Calculated properties

Q: What does r2SCAN ΔSCF on r2SCAN+rVV10 geometries give for a surface Ge atom (bonded to 3 Ge, and to C of the adsorbate; 0.4 Å below the adsorbate-free surface's top heavy atom) beside the adsorbed product of the step InMe3 → InMe2* + Me* on bare Ge(100) in the p(2×2) buckled-dimer reconstruction (adsorbate coverage of 0.78 per nm²) (remark: its lab check passed, but had no case like this; a 3p hole stands in for the 3d one; the product may have lower forms)?
A: The Ge 3d5/2 BE (vs. E<sub>vac</sub> of the adsorbate-free surface, one-point calibration to experiment) is 33.86 eV, the ΔE<sub>B</sub>(Ge 3d5/2) relative to the substrate line is 0.06 eV, the initial-state term of ΔE<sub>B</sub>(Ge 3d5/2) relative to the substrate line is -0.09 eV and the relaxation contribution to the Ge 3d5/2 chemical shift with respect to the substrate peak is 0.15 eV.